rev-vdW-DF2 gives monoclinic Mo₂ReSSe₅ (Cm, no. 8) (pressurized to 2 GPa) an average DOS within approximately ±0.2 eV of the Fermi level of 0.436 states/eV per atom.
AM05 predicts that L12 Pt3Sn (Pm-3m) (+1% uniaxial strain along [111]) has an average DOS within approximately ±0.2 eV of the Fermi level of 0.306 states/eV per atom, a ⟨vF⟩ of 3.076 10⁵ m/s, a ΔE vs. the undeformed cell of 0.997 meV atom⁻¹ and a uniaxial stress σ (positive in tension) of 2.121 GPa.
LDA predicts that tetragonal intermetallic IrMn₂Al₃ (P4/mmm, no. 123) has an average DOS within approximately ±0.2 eV of the Fermi level of 0.708 states/eV per atom, a spin polarization P close to the Fermi level of -76.50 % and a largest local magnetic moment (spin contribution) of 1.648 Bohr magnetons.
LDA predicts that D03-ordered AlFe₃ (uniaxial [111] strain of -3.6%, laterally clamped) has an average DOS within approximately ±0.2 eV of the Fermi level of 1.167 states/eV per atom, a ⟨vF⟩ of 1.557 10⁵ m/s, a spin polarization P close to the Fermi level of 55.19 % and a largest local magnetic moment (spin contribution) of 2.077 Bohr magnetons. When unstrained AlFe3 (D03, Fm-3m) is measured, the ordered moment is 1.46 μB (for Fe, Fe1 site).